First-principles data

Formula, Space group, Case, Functional, Remark, Result
H2CoO2, No. 12, "substitutional Fe on the Co site, on 1 of 10 sublattice sites", hybrid DFT (HSE06), -, calculated widest gap near the Fermi level 2.646 eV; calculated gap between filled and empty levels 2.646 eV; net spin moment of the cell 1 μB; largest spin moment on one atom 3.511 μB
MgS, P63mc, -, GLLB-SC, -, calculated widest gap near the Fermi level 6.491 eV; calculated gap between filled and empty levels 6.491 eV
KO4I, No. 88, "neutral vacant I site, 24-atom simulation cell", DFT (PBE), "doubtful: the moment doesn't fit the electron count, so bands are partly filled on this k-mesh", calculated widest gap near the Fermi level 0.984 eV; calculated gap between filled and empty levels 0.000 eV
TaRuSb, No. 216, -, HSE06@PBE, -, calculated widest gap near the Fermi level 1.402 eV; calculated gap between filled and empty levels 1.402 eV
CaSeS, No. 9, "neutral vacant S site, 24-atom simulation cell", HSE06@PBE, -, calculated widest gap near the Fermi level 1.635 eV; calculated gap between filled and empty levels 1.635 eV
GaAl5N6, No. 157, "substitutional O on the N site (site 2 of 3), on 1 of 18 sublattice sites", hybrid DFT (HSE06), -, calculated widest gap near the Fermi level 3.369 eV; calculated gap between filled and empty levels 0.955 eV; net spin moment of the cell 0.981 μB; largest spin moment on one atom 0.278 μB
Cd5STe4, No. 8, "neutral vacant Cd site (site 4 of 5), 30-atom simulation cell", DFT (PBE), -, calculated widest gap near the Fermi level 0.221 eV; calculated gap between filled and empty levels 0.000 eV
AgBiMo2O8, No. 82, "substitutional Pb on the Ag site, on 1 of 4 sublattice sites", hybrid DFT (HSE06), -, calculated widest gap near the Fermi level 2.891 eV; calculated gap between filled and empty levels 0.000 eV; largest spin moment on one atom 0.091 μB